Simulation summary

Formula & Case & Method & Ge-F distance at the transition state (a bond that the reaction forms) [Å] & F-C distance at the transition state (a bond that the reaction breaks) [Å] & Lower bound on the transition state's imaginary frequency [cm-1] \\
\hline
(100) germanium with a 2×1 dimer reconstruction and every dimer atom singly H-terminated & etch step (*Ge)2(*GeH)Ge• + CHF3(g) → (*Ge)2(*GeH)GeF + CHF2(g) (the dangling bond taking F from CHF3), 1.28 nm² surface cell & r2SCAN+rVV10 & 2.03 & 1.81 & 583 \\